DFT results

r2SCAN with a full core hole run on amorphous 2:1:2 indium-gallium-zinc oxide, O atom (neighbours In at 2.09 Å (which has 4 O), In at 2.12 Å (5 O), Zn at 2.17 Å (4 O), In at 2.18 Å (5 O); 2.32 Å from the defect) at an O vacancy (charge +2; the missing O was bonded to 2 In, 1 Ga and 1 Zn; nearest metals Ga at 2.1 Å, Zn at 2.4 Å, In at 2.4 Å, In at 2.7 Å and Ga at 3.0 Å) (remark: such values missed their lab check; a learned potential made the glass; includes a lasting rearrangement of the glass) finished: shift of the onset of the O K-edge absorption (relative to the same atom without the defect) = 0.29 eV, shift of the centroid of the O K-edge absorption (relative to the same atom without the defect) = -0.29 eV
LAK with a full core hole on r2SCAN geometries run on amorphous In-Zn oxide (In:Zn = 1:5), O atom (neighbours Zn at 1.96 Å (which has 4 O), Zn at 2.01 Å (4 O), Zn at 2.04 Å (4 O), In at 2.17 Å (3 O); 2.91 Å from the defect) at an O vacancy (charge 0; the missing O was bonded to 2 In and 2 Zn; nearest metals In at 1.7 Å, Zn at 1.9 Å, Zn at 2.1 Å, In at 2.9 Å and Zn at 3.2 Å) (remark: such values missed their lab check; a learned potential made the glass; it may ionize in a larger cell) finished: shift of the onset of the O K-edge absorption (relative to the same atom without the defect) = -0.18 eV, shift of the centroid of the O K-edge absorption (relative to the same atom without the defect) = 0.12 eV
LAK with a full core hole on r2SCAN geometries run on amorphous In-Ga oxide (In:Ga = 1:2), O atom (of a hydroxyl; neighbours Ga at 1.87 Å (which has 4 O), Ga at 2.20 Å (5 O), Ga at 2.31 Å (5 O); H at 1.008 Å; 1.01 Å from the defect) at interstitial H (charge +1; as a hydroxyl; nearest metals Ga at 2.2 Å, Ga at 2.4 Å, Ga at 2.7 Å, Ga at 2.7 Å and Ga at 2.8 Å) (remark: such values missed their lab check; a learned potential made the glass; includes a lasting rearrangement of the glass) finished: shift of the onset of the O K-edge absorption (relative to the same atom without the defect) = 1.34 eV, shift of the centroid of the O K-edge absorption (relative to the same atom without the defect) = 0.85 eV
LAK with a full core hole on r2SCAN geometries run on amorphous InGaZnO4 generated with a cooling rate of 3 K/ps, O atom (neighbours Ga at 1.90 Å (which has 4 O), Ga at 1.98 Å (5 O), In at 2.20 Å (5 O), In at 2.23 Å (5 O); 2.24 Å from the defect) at an O vacancy (charge +2; the missing O was bonded to 3 In; nearest metals In at 1.9 Å, In at 2.3 Å, In at 2.3 Å, Ga at 3.0 Å and Ga at 3.5 Å) (remark: such values missed their lab check; a learned potential made the glass) finished: shift of the onset of the O K-edge absorption (relative to the same atom without the defect) = -0.01 eV, shift of the centroid of the O K-edge absorption (relative to the same atom without the defect) = -0.39 eV